Computed values

a free-standing (111) film of 5 cation layers cut from polar orthorhombic (Pca21) Hf0.5Zr0.5O2, polar axis c, Hf and Zr in alternate planes, with 4 × (O added as a peroxide) on each face per 45 Å² cell by r2SCAN+rVV10 (remark: not checked against measurements) → effective coordination number in cation layer 3 (counted from the polarization's positive face) 6.5, effective coordination number in cation layer 4 (counted from the polarization's positive face) 6.3